According to r²SCAN+rVV10, a gain peak (mostly the free O-H stretch of hydrogen-bonded OH2 bonded to La) in the infrared difference spectrum (after less before, reacting groups only, field normal to the surface, 20 cm-1 line width) of the step La-O-H* + Hf(NMe2)4 → La-O-Hf(NMe2)3* + HNMe2 (earlier: LaCp3 binds at O-H and loses Cp as CpH, then H2O replaces the grafted group's Cp with OH, releasing CpH (twice)) on α-cristobalite SiO2(101) with 4.9 single silanols per nm² (1.6 nm² cell) (remark: not checked against measurements; other bonds also changed, which the equation doesn't show; the product may have lower forms) has a gain in integrated IR intensity per cell, taken as that of one line of matching height of 19 km/mol.